r2SCAN+U, scaled to measurement gives tetragonal Mg₂SeS in P-4m2 an energy of Mn²⁺'s emission from r2SCAN+U of 2.35 eV.

r2SCAN+U, scaled to measurement predicts that monoclinic MgCd₂SeS₂ in Cc has an energy of Mn²⁺'s emission from r2SCAN+U of 2.25 eV.

r2SCAN+U, scaled to measurement gives cubic Mg₂Ge₃O₈ in P4₃32 an energy of Mn²⁺'s emission from r2SCAN+U of 2.40 eV.

r2SCAN+U, scaled to measurement gives rock-salt CaO in Fm-3m an energy of Mn²⁺'s emission from r2SCAN+U of 2.03 eV.

r2SCAN+U, scaled to measurement predicts that PbSb2O6-type calcium metaantimonate in P-31m has an energy of Mn²⁺'s emission from r2SCAN+U of 2.48 eV.

r2SCAN+U, scaled to measurement predicts that Mg2SnF6 in C2/c has an energy of Mn²⁺'s emission from r2SCAN+U of 2.09 eV.

r2SCAN+U, scaled to measurement predicts that monoclinic Ca₃GeSi₂O₉ in C2/c has an energy of Mn²⁺'s emission from r2SCAN+U of 2.07 eV.

r2SCAN+U, scaled to measurement gives Ba2CaSeO6 in Fm-3m an energy of Mn²⁺'s emission from r2SCAN+U of 2.43 eV.

r2SCAN+U, scaled to measurement gives MgZrO3 in R3c an energy of Mn²⁺'s emission from r2SCAN+U of 1.70 eV.

r2SCAN+U, scaled to measurement gives Ca2Ge3O8 in R-3m an energy of Mn²⁺'s emission from r2SCAN+U of 1.95 eV.

r2SCAN+U, scaled to measurement predicts that monoclinic Rb₂Zn₃O₄ in C2/c has an energy of Mn²⁺'s emission from r2SCAN+U of 2.06 eV.

r2SCAN+U, scaled to measurement predicts that trigonal Ca₃Ga₃Ge₂TaO₁₄ in P321 has an energy of Mn²⁺'s emission from r2SCAN+U of 2.10 eV.